formula; space group; method; result
monoclinic Bi1 Na3 Se6 Y2; C2/m; r2SCAN+rVV10 shifted to the HSE06 gap; "long-wavelength limit of the optical refractive index n∞ 2.56; electronic part of the relative permittivity (εel) 6.55; real refractive index (589 nm) 2.77; Δn (long-wavelength limit) 0.157; birefringence at 589 nm 0.210; constringence 9.7"
tetragonal Ag1 Bi1 O8 W2; I-4; r2SCAN shifted to the HSE06 gap + SOC; "long-wavelength limit of the optical refractive index n∞ 2.24; electronic part of the relative permittivity (εel) 5.02; real refractive index (589 nm) 2.32; Δn (long-wavelength limit) 0.075; birefringence at 589 nm 0.093; constringence 20"
Pb2TmSbO6; C2/c; r2SCAN shifted to the HSE06 gap; "long-wavelength limit of the optical refractive index n∞ 2.23; electronic part of the relative permittivity (εel) 4.95; real refractive index (589 nm) 2.30; Δn (long-wavelength limit) 0.006; birefringence at 589 nm 0.006; constringence 23"
tetragonal Cd2 O1 Se1; I-42d; r2SCAN shifted to the HSE06 gap; "long-wavelength limit of the optical refractive index n∞ 2.56; electronic part of the relative permittivity (εel) 6.54; real refractive index (589 nm) 2.51; Δn (long-wavelength limit) 0.081; birefringence at 589 nm 0.174; photon energy at which the direct absorption coefficient reaches 1 μm⁻¹ 0.88 eV"
monoclinic Bi1 S6 Sc3; P2_1/m; r2SCAN shifted to the HSE06 gap + SOC; "long-wavelength limit of the optical refractive index n∞ 3.00; electronic part of the relative permittivity (εel) 9.02; real refractive index (589 nm) 3.47; Δn (long-wavelength limit) 0.075; birefringence at 589 nm 0.149; photon energy at which the direct absorption coefficient reaches 1 μm⁻¹ 2.25 eV"
monoclinic Bi2 Ce1 Rb3 Se6; C2/m; r2SCAN+rVV10 shifted to the HSE06 gap; "long-wavelength limit of the optical refractive index n∞ 2.41; electronic part of the relative permittivity (εel) 5.81; real refractive index (589 nm) 2.54; Δn (long-wavelength limit) 0.174; birefringence at 589 nm 0.215; photon energy at which the direct absorption coefficient reaches 1 μm⁻¹ 4.24 eV"
Fr4RhO5; I4; r2SCAN shifted to the HSE06 gap; "long-wavelength limit of the optical refractive index n∞ 2.16; electronic part of the relative permittivity (εel) 4.65; real refractive index (589 nm) 2.77; Δn (long-wavelength limit) 0.276; birefringence at 589 nm 0.807; photon energy at which the direct absorption coefficient reaches 1 μm⁻¹ 2.11 eV"
monoclinic C5H8O4; C2/c; r2SCAN+rVV10 shifted to the HSE06 gap; "long-wavelength limit of the optical refractive index n∞ 1.59; electronic part of the relative permittivity (εel) 2.53; real refractive index (589 nm) 1.60; Δn (long-wavelength limit) 0.092; birefringence at 589 nm 0.096; constringence 67"
Sr3La2UN6; C2/m; r2SCAN shifted to the HSE06 gap; "long-wavelength limit of the optical refractive index n∞ 2.57; electronic part of the relative permittivity (εel) 6.61; real refractive index (589 nm) 2.88; Δn (long-wavelength limit) 0.113; birefringence at 589 nm 0.177; photon energy at which the direct absorption coefficient reaches 1 μm⁻¹ 2.35 eV"
Al2GeTe; I-42d; r2SCAN+rVV10 shifted to the HSE06 gap; "long-wavelength limit of the optical refractive index n∞ 3.12; electronic part of the relative permittivity (εel) 9.71; real refractive index (589 nm) 3.61; Δn (long-wavelength limit) 0.020; birefringence at 589 nm 0.016; photon energy at which the direct absorption coefficient reaches 1 μm⁻¹ 2.42 eV"
K2N2Se; C2/c; r2SCAN+rVV10 shifted to the HSE06 gap; "long-wavelength limit of the optical refractive index n∞ 2.03; electronic part of the relative permittivity (εel) 4.13; real refractive index (589 nm) 2.29; Δn (long-wavelength limit) 0.042; birefringence at 589 nm 0.018; constringence 3.7"
Sn3Se2S2; C2/m; r2SCAN+rVV10 shifted to the HSE06 gap; "long-wavelength limit of the optical refractive index n∞ 3.83; electronic part of the relative permittivity (εel) 14.7; real refractive index (589 nm) 3.49; Δn (long-wavelength limit) 0.425; birefringence at 589 nm 0.467; photon energy at which the direct absorption coefficient reaches 1 μm⁻¹ 0.71 eV"
tetragonal Au1 Fe1 I4; I-4; r2SCAN+U+rVV10 shifted to the HSE06 gap; "long-wavelength limit of the optical refractive index n∞ 2.53; electronic part of the relative permittivity (εel) 6.39; real refractive index (589 nm) 4.05; Δn (long-wavelength limit) 0.080; birefringence at 589 nm 0.899; photon energy at which the direct absorption coefficient reaches 1 μm⁻¹ 1.88 eV"
monoclinic Bi1 Li2 S4 Y1; P2/m; r2SCAN shifted to the HSE06 gap + SOC; "long-wavelength limit of the optical refractive index n∞ 2.74; electronic part of the relative permittivity (εel) 7.52; real refractive index (589 nm) 3.09; Δn (long-wavelength limit) 0.148; birefringence at 589 nm 0.235; photon energy at which the direct absorption coefficient reaches 1 μm⁻¹ 2.46 eV"
orthorhombic Cd1 Rb2 S4 Ti1; Pmmn; r2SCAN+rVV10 shifted to the HSE06 gap; "long-wavelength limit of the optical refractive index n∞ 2.11; electronic part of the relative permittivity (εel) 4.45; real refractive index (589 nm) 2.24; Δn (long-wavelength limit) 0.033; birefringence at 589 nm 0.057; constringence 10"
tetragonal Ca2 Cu1 La2 O12 Ti3; P4/mmm; r2SCAN shifted to the HSE06 gap; "long-wavelength limit of the optical refractive index n∞ 2.17; electronic part of the relative permittivity (εel) 4.69; real refractive index (589 nm) 2.26; Δn (long-wavelength limit) 0.081; birefringence at 589 nm 0.150; photon energy at which the direct absorption coefficient reaches 1 μm⁻¹ 2.96 eV"